According to r²SCAN+U+rVV10, CuNiI4 [C2, No. 5] has an electrons per atom (filled shells, Cu 3d) of 9.8, a band centre from the Fermi level (filled shells, Cu 3d) of -2.60 eV, an electrons per atom (filled shells, Ni 3d) of 8.4, a band centre from the Fermi level (filled shells, Ni 3d) of -4.10 eV, an electrons per atom (filled shells, I 5p) of 5.3 and a band centre from the Fermi level (filled shells, I 5p) of -2.04 eV. At the r2SCAN level, Ca3ZnGe5O14 [P321, No. 150] shows an electrons per atom (filled shells, Zn 3d) of 9.9, a band centre from the valence band top (filled shells, Zn 3d) of -3.67 eV, an electrons per atom (filled shells, Ge 4s) of 0.5, a band centre from the valence band top (filled shells, Ge 4s) of -7.66 eV, an electrons per atom (filled shells, Ge 4p) of 1.0 and a band centre from the valence band top (filled shells, Ge 4p) of -4.71 eV.